An interstitial ruthenium atom in Si (neutral charge state, spin moment 2 μB, defect density 1×10²⁰ cm⁻³, within the RTA at 300 K) was studied in HSE06 (partly with r2SCAN force constants) + T-matrix and Boltzmann transport (remark: the same calculation in r2SCAN missed its lab check; leaves out scattering by the defect's spin or reorientation; from a small supercell, whose images affect the defect strongly), where its frequency up to which the spectral thermal conductivity integrates to 50% of κ_lat equals 1.5 THz and its mean free path below which phonons carry 50% of the heat equals 1000 nm.
Within r2SCAN+rVV10, the Nb_n cluster (n = 3) on silylated α-cristobalite SiO2(101) (OSiMe3 coverage 2.4 nm⁻², OH coverage 2.4 nm⁻²) (most stable structure located, not reacted with the substrate) (remark: this method missed its lab check; may include a change of the surface itself; an atom lies within the surface; rests on an intact structure that is metastable against reacting with the surface) is found to have a formation energy per atom relative to the bulk metal of 3.66 eV and an energy released per atom on forming the adsorbed cluster from free gas-phase atoms (positive if exothermic) of 3.10 eV.
the reaction HCOOH* → COOH* + H* on Ru(0001) precovered with 11.8 F per nm² (1.02 nm² cell) was studied in RPBE//rev-vdW-DF2, where its activation energy from the adsorbed reactant equals 1.94 eV, its reverse barrier referenced to the products adsorbed separately equals 0.63 eV and its transition-state energy relative to that on the clean surface, both referenced to the gas phase equals 1.09 eV.
A Zn atom (bonded to 4 O; 3.79 Å from the defect) at interstitial H (charge -1; as H on metal; nearest metals Zn at 1.7 Å, Ga at 1.7 Å, Ga at 3.2 Å, Ga at 3.3 Å and Ga at 3.4 Å) in amorphous gallium-zinc oxide (2:1 Ga:Zn) was studied in DFT-r2SCAN (remark: not checked against measurements; a learned potential made the glass; usually not the lowest form at this charge; includes a lasting rearrangement of the glass; without the cell's charged background, about 0.2 eV higher per unit of positive charge; with the core hole its sign may differ), where its initial-state zinc 1s core-electron binding energy minus its mean value in the film without defects equals -0.51 eV and its ΔEB(Zn 1s, initial state) with respect to the same site in the defect-free cell equals 0.09 eV.